Simulation summary

Crystal, System, Method, Remark, Isotropic ²⁹Si hyperfine coupling a [MHz], Axial ²⁹Si hyperfine coupling b (A∥ = a + 2b) [MHz]
Si, "complex formed by a S substitutional and a Se substitutional, charge +1, spin 1/2, about C3v symmetry, nucleus: Si with 4 Si at 2.35 to 2.37 Å, 5.9 Å from the atom with the most spin, mean of 6 alike", r2SCAN on HSE06 geometries, probably depends on the cell's size; sensitive to the k-mesh; the isotropic part lacks core polarization, -10.8, -0.41
4H-SiC, "complex formed by Cl replacing C and N replacing C, 4H polytype, charge -1, spin 1/2, on the hexagonal site of C and the hexagonal site of C, about C1 symmetry, nucleus: Si with 4 C at 1.88 to 1.90 Å, 2.68 Å from the atom with the most spin", HSE06, the isotropic part lacks core polarization, -18.3, -1.53